(101) surface of α-cristobalite SiO2 with a single-silanol density of 4.9 nm⁻², N atom (in C10H31N5Ta; bonded to 2 C and Ta; one of 4 alike) of reacted Ta(NMe2)5 (turned into C10H31N5Ta (with H from the slab, on O)), coverage 0.61 per nm² | HSE06 ΔSCF on r2SCAN+rVV10 geometries (remark: not checked against measurements; other products may be lower) | core-level N 1s binding-energy shift relative to N bonded to 2 C and Ta in gaseous Ta(NMe2)5, a mean over 5 such atoms 0.33 eV
Si3N4 on the polar faces of GaN, N atom (bonded to 4 Ga at 1.88 to 2.03 Å; 2.9 Å from the defect's centre; 3.2 Å into the GaN from the interface at the N face (000-1) of GaN) at interstitial H (charge +1; 5.2 Å into the GaN from the interface at the N face (000-1) of GaN) in a stack | r2SCAN ΔSCF on HSE06 geometries (remark: atoms' shifts narrowly missed their lab check; one small model of the interface) | N 1s XPS chemical shift relative to the average binding energy inside defect-free GaN 0.83 eV
H-covered Si(100)-p(2×1) with all dimers doubly occupied (one H per dimer Si), N atom (in C12H30HfN3; bonded to 2 C and Hf; one of 3 alike) of the adsorbed product of the step Si-H* + Hf(NEt2)4 → Si-Hf(NEt2)3* + HNEt2, coverage 0.85 per nm² | HSE06 ΔSCF on r2SCAN+rVV10 geometries (remark: not checked against measurements; the product may have lower forms) | nitrogen 1s core-electron binding-energy shift relative to N bonded to 2 C and Hf in gaseous Hf(NEt2)4 0.03 eV
wurtzite GaN (P63mc, No. 186), H–Ca complex (H_i–Ca_Ga), charge 0, atom: N with 1 H at 1.02 Å, 3 Ga at 2.00 to 2.01 Å and 1 Ca at 2.28 Å, 1.0 Å from the defect | HSE06 ΔSCF on r2SCAN geometries (remark: such values missed their lab check) | change in nitrogen 1s binding energy from its perfect-crystal value 0.94 eV
bare Pt(111), N atom (in C6H18N3Ti; bonded to 2 C and Ti) of the adsorbed product of the step Ti(NMe2)4 → Ti(NMe2)3* + NMe2*, coverage 0.94 per nm² | RPBE ΔSCF on r2SCAN+rVV10 geometries (remark: not checked against measurements; the program warned about the relaxation's electronic state; the product may have lower forms) | N 1s BE shift vs. N bonded to 2 C and Ti in Ti(NMe2)4(g) (adsorbate-free surface WF added) 0.52 eV
beta-Si3N4 (P63/m), C on Si's site next to Hf on Si's site, charge -2, atom: N with 1 C at 1.31 Å, 1 Si at 1.74 Å and 1 Hf at 2.11 Å, 1.3 Å from the defect | PBEsol ΔSCF on r2SCAN geometries (remark: such values missed their lab check) | N 1s BE shift referenced to the same crystallographic site in the pristine host -0.49 eV | N 1s core-level shift with respect to the site-averaged pristine bulk value -0.78 eV
bare, unpassivated (001) surface of the monoclinic polymorph of HfO2, N atom (bonded to 2 C and Hf, and to Hf of the surface; N-C 1.47 Å, N-Hf 2.29 Å, N-surface Hf 2.22 Å) of intact adsorbed HfCp(NMe2)3, coverage 0.95 per nm² | HSE06 ΔSCF on r2SCAN+rVV10 geometries (remark: not checked against measurements; the surface is metastable, as it has a lower form; partly dissociated, with a bond stretched by over 18%; a bond of the surface opens) | N 1s core-level shift (CLS) vs. N bonded to 2 C and Hf in gas-phase CpHf(NMe2)3, averaged over 3 such atoms 0.41 eV
TaN(001)/a-Al2O3/TaN(001) (+4.8 O/nm²), N atom (bonded to 6 Ta at 2.17 to 2.29 Å; bonded to the added Ta; in the electrode's outer plane) at Ta on Al's site (2.4 Å into the amorphous Al2O3 from the electrode's outer plane) in a stack | PBEsol ΔSCF on r2SCAN geometries (remark: atoms' shifts narrowly missed their lab check; one small model of the interface; the stack has a lower, rebuilt form) | N 1s BE shift vs. the same atom without the defect -0.11 eV | contribution of initial-state effects to the nitrogen 1s XPS shift compared with the same atom without the defect -0.09 eV | ΔE_B^final(N 1s), screening term only, vs. the same atom without the defect -0.02 eV
wurtzite AlN (P63mc, No. 186), Zr–Ga complex (Zr_Al–Ga_Al), charge +1, atom: N with 2 Al at 1.90 Å, 1 Ga at 1.97 Å and 1 Zr at 2.06 Å, 2.0 Å from the defect | HSE06 ΔSCF on r2SCAN geometries (remark: such values missed their lab check) | change in nitrogen 1s binding energy from its perfect-crystal value 0.70 eV
h-BN (P63/mmc), Si on B's site next to Si on B's site, at the measured lattice, charge 0, atom: N with 1 B at 1.43 Å and 2 Si at 1.64 to 1.75 Å, 1.6 Å from the defect | HSE06 ΔSCF on r2SCAN geometries (remark: such values missed their lab check) | change in nitrogen 1s binding energy from its perfect-crystal value -0.70 eV
bixbyite In2O3 (Ia-3, No. 206), Ti–N complex (Ti_In–N_O), charge 0, on the In site with 6 O at 2.13 to 2.23 Å, atom: N with 1 Ti at 1.86 Å and 3 In at 2.22 to 2.25 Å, part of the defect | PBEsol ΔSCF on r2SCAN geometries (remark: such values missed their lab check) | ΔE_B(N 1s) relative to N_O (q = -1) 0.55 eV
Al0.25Ga0.75N/SiO2 heterostructure formed on the polar surfaces of Al0.25Ga0.75N, N atom (bonded to 1 H at 1.01 Å, 1 Al at 1.91 Å and 2 Ga at 1.97 Å; bonded to the added H; 6.1 Å into the Al0.25Ga0.75N from the interface at the N face (000-1) of Al0.25Ga0.75N) at interstitial H (charge +1; 5.1 Å into the Al0.25Ga0.75N from the interface at the N face (000-1) of Al0.25Ga0.75N) in a stack | r2SCAN ΔSCF on HSE06 geometries (remark: atoms' shifts narrowly missed their lab check; one small model of the interface) | N 1s XPS chemical shift relative to the average binding energy inside defect-free Al0.25Ga0.75N 1.25 eV
Si3N4 on the polar faces of Al0.25Ga0.75N, N atom (bonded to 2 Si at 1.70 to 1.73 Å and 1 Ga at 1.86 Å; 2.9 Å from the defect's centre; 1.1 Å into the amorphous Si3N4 from the interface at the metal face (0001) of Al0.25Ga0.75N) at an N dangling bond (backed by two Si and one Al) with Se in place of the N (charge 0; 1.4 Å into the amorphous Si3N4 from the interface at the metal face (0001) of Al0.25Ga0.75N) in a stack | r2SCAN ΔSCF on HSE06 geometries (remark: atoms' shifts narrowly missed their lab check; one small model of the interface) | N 1s BE shift vs. the same atom without the defect -0.15 eV
bare TiN(100), N atom (in NH2; bonded to 2 H, and to Ti of the surface) of the adsorbed product of the step NH3 → NH2* + H* (NH3 dissociates at a bond to H), coverage 0.86 per nm² | RPBE ΔSCF on r2SCAN+rVV10 geometries (remark: not checked against measurements; the program warned about the relaxation's electronic state; the product may have lower forms) | XPS chemical shift of N 1s vs. N bonded to 3 H in NH3(g) (adsorbate-free surface work function added) -5.56 eV
bare Ru(0001), N atom (bonded to 2 C and Ta, and to Ru of the surface; one of 2 alike) of intact adsorbed Ta(NtBu)(NEt2)3, coverage 0.63 per nm² | r2SCAN ΔSCF on r2SCAN+rVV10 geometries (remark: not checked against measurements) | core-level N 1s binding-energy shift (relative to N bonded to 2 C and Ta in gaseous Ta(NtBu)(NEt2)3, after adding the adsorbate-free surface's work function) 0.27 eV | initial-state part of the N 1s shift (relative to N bonded to 2 C and Ta in gaseous Ta(NtBu)(NEt2)3, after adding the adsorbate-free surface's work function) 2.41 eV | final-state (screening) part of the N 1s shift (relative to N bonded to 2 C and Ta in gaseous Ta(NtBu)(NEt2)3, after adding the adsorbate-free surface's work function) -2.14 eV
bare MgO(100), N atom (bonded to 2 C and Si, and to Mg of the surface; one of 2 alike) of intact adsorbed SiMe2(NMe2)2, coverage 0.71 per nm² | HSE06 ΔSCF on r2SCAN+rVV10 geometries (remark: not checked against measurements) | N 1s XPS chemical shift vs. N bonded to 2 C and one Si in gas-phase BDMADMS 0.35 eV